Computed values

LiIrSi2O6 [No. 146] | DFT-r2SCAN | ΔHf -2.0 eV atom⁻¹
LiRuO3 [No. 161] | DFT-r2SCAN | cell volume per atom 9 Å³ per atom
MoPd7 [I4/mmm] | MEAM (force field) (remark: without LO-TO splitting) | ω_max(Γ) 229 cm-1
Pb3S2Te [No. 12], ordered Immm structure | DFT-r2SCAN | cell volume per atom 29 Å³ per atom
CsMg3ZnPAs2 [No. 25], -1% (010) biaxial strain | GAM (remark: doubtful) | direction-averaged hole mass mh (harmonic mean) 0.419 mₑ
chromium monotelluride [No. 119] | DFT-r2SCAN (remark: not the ground state) | DOS near EF (about ±0.4 eV) 0.363 states/eV per atom | maximum local spin moment 3.821 μ_B | μ_orb of the most magnetic element 0.021 μ_B; vs measured: CrTe (NiAs type, P63/mmc): ordered moment 2.45 μB (for Cr)
Fe3PtPdNi7 [No. 47], applied [010]–[001] shear of +3.6% | EAM (force field) | energy difference ΔE with respect to the unstrained lattice 4.964 meV per atom | σ_shear 3.796 GPa
zinc silicon nitride [No. 160], keeping the ZnGeN2 lattice | PBEsol+D3(BJ) | calculated energy gap 0.3 eV